At the PBEsol level, a (110) film of CdO (about 11 Å thick, with Mg for the outermost Cd) shows an ionisation energy of 4.87 eV. At the HSE06 level, BaCoGe [No. 129] (remark: doubtful: it includes the strain energy of another functional's geometry) shows a formation energy of -0.19 eV atom⁻¹. According to LDA, a neutral S vacancy (next to 3 Mn) in Mn2SnS6 [C2/m] (27-atom cell) (remark: doubtful: the moment doesn't fit the electron count, so bands are partly filled on this k-mesh) has a net spin magnetic moment per cell of 18.63 μB and a largest atomic spin magnetic moment of 3.240 μB. At the HSE06 level, ScInSe$_2$ (11-20) [No. 166] (5.8 Å slab) shows a calculated electronic band gap of 1.09 eV. According to LAK, a neutral lanthanum vacancy (VLa) in MgLa$_2$Si$_2$ [No. 127] (supercell size: 30 atoms) has a near-Fermi-level density of states (DOS, window half-width ≈ 0.4 eV) of 0.450 states/eV per atom. According to PBEsol, ordered Hg$_{0.4}$Zn$_{0.6}$S [No. 8] has a calculated electronic band gap of 0.51 eV. At the HSE06 level, a substitutional copper impurity at the mercury site (CuHg) (next to 2 Se and 2 Te) in Cd$_3$Hg$_2$Se$_4$Te [No. 1] (1 of 6 replaced) shows a calculated maximum gap around the Fermi energy of 0.236 eV and a calculated energy gap between occupied and unoccupied states of 0.000 eV. At the HSE06 level, SrRhPF [No. 129] shows a near-Fermi-level density of states (DOS, window half-width ≈ 0.4 eV) of 0.370 states/eV per atom.